First-principles data

Within DFT-HSE06, ordered Ga0.25In0.75N [P-43m] is found to have a calculated energy band gap of 0.80 eV.
MoSeS [P-3m1] (-1.5% strain along [11-20], no Poisson relaxation) was studied in r2SCAN+D3(BJ), where its strain energy Es equals 3.135 meV/atom and its stress along the uniaxial loading direction (positive for tension) equals -3.347 GPa.
Mn3Mg2LiO8 [R3m] was studied in LAK, where its DOS within ~0.4 eV of EF equals 0.239 states/eV per atom, its spin polarisation of the electronic states near the Fermi level equals -41.56 % and its maximum spin magnetic moment on a single atom equals 2.603 Bohr magnetons.
Ge3C2S2 [P3] was studied in DFT-PBEsol, where its ΔEf equals 0.46 eV/atom.